- Sr₃Ga₂P₄ [C2/c, No. 15]: SCAN+rVV10 (remark: doubtful: it includes the strain energy of another functional's geometry) ΔEf -1.02 eV atom⁻¹
- Sc₄BiTeSe₂ [I4̄m2, No. 119]: GGA-PBEsol ΔEf -1.27 eV atom⁻¹
- Hf₃Au₂CuAl₃ [P6̄2m, No. 189]: r²SCAN ΔEf -0.56 eV atom⁻¹
- Cs₂KMoBr₃Cl₃ [Fmm2, No. 42]: LDA (remark: doubtful: it includes the strain energy of another functional's geometry) ΔEf -1.60 eV atom⁻¹
- La₂Pd₅PtGa [Cm, No. 8]: GGA-PBEsol ΔEf -0.82 eV atom⁻¹
- Na₂AuSn₃ [P6₃/mmc, No. 194]: SG4 ΔEf -0.28 eV atom⁻¹
- Mg5CdHg2Se8 [Cm]: WC (remark: doubtful: it includes the strain energy of another functional's geometry) ΔEf -0.93 eV atom⁻¹
- Si4CGe3 [Cm]: r²SCAN ΔEf 0.24 eV atom⁻¹